r2SCAN gives tetragonal TiVMnFe intermetallic (P4mm, #99) an EFG Vzz (Fe) of -0.51 ×10²¹ V/m² and an electric field gradient asymmetry η at the iron nucleus of 0.00.
r²SCAN+rVV10 gives tetragonal Cs5 O2 Pt1 Se1 (P4/mmm, #123) a ΔE to next VB (same spin) of 0.24 eV.